Task: estimate the PET-MAD-S 1.6+D3(BJ) (machine-learned potential) result for ZnCd5SeS3Te2 (Cm).
Answer: E_f -0.73 eV per atom

Task: estimate the DFT (PBEsol) result for InGeGaTe3 (I4mm) (biaxial ε_∥ = +1%, (100) plane).
Answer: volume 27.1 A^3/atom

Q: What does DFT (PBEsol) give for WGe2 (I4/mmm) (+1% uniaxial strain along [110], other dimensions held)?
A: The calculated band gap is 0.00 eV.

Q: What does DFT (PBEsol) give for AgCuGa2Te3S (Cm) (remark: without LO-TO splitting)?
A: The highest-frequency Γ mode without LO–TO splitting is 308 cm-1.

Q: What does DFT (r2SCAN) give for Cs3Cl2I (P-3m1) (remark: without LO-TO splitting)?
A: The highest-frequency Γ mode without LO–TO splitting is 131 cm-1.

Q: What does PBEsol+U+D3(BJ)-ATM give for BeZn3Te4 (P-43m)?
A: The volume is 25.7 A^3/atom.

Q: What does HSEsol give for CuCa2Sr (P4mm) (at the lattice parameters of SrCa2Au)?
A: The calculated band gap is 0.00 eV.

Task: estimate the rVV10 result for MoZrSe3Te (P3m1) ((0001) plane strained biaxially by +1%, remaining dimensions unchanged).
Answer: DOS within ~0.2 eV of E_F 0.424 states/eV per atom, elastic strain energy 1.821 meV atom⁻¹ and ⟨σ_∥⟩ (tension positive) 1.131 GPa

Task: estimate the PET-OMat-S (machine-learned potential) result for Cu2Hf2Si2AsP (P4mm).
Answer: lowest optical-branch frequency at the BZ center (negative for an imaginary mode) 79.46 cm-1

Q: What does mBEEF give for CaNaAs (F-43m) (at the lattice parameters of NaCaP)?
A: The calculated minimum vertical band gap is 2.549 eV.

Q: What does DFT (r2SCAN) give for LaCoSi2 (Cmcm)?
A: The total magnetic moment per atom is 0.18 μB/atom.

Task: estimate the hybrid DFT (HSE06) result for Zn2Cd2MgO5 (R3m) (biaxial ε_∥ = +1%, (10-10) plane).
Answer: calculated minimum vertical band gap 1.744 eV, elastic strain energy 1.468 meV atom⁻¹ and ⟨σ_∥⟩ (tension positive) 1.754 GPa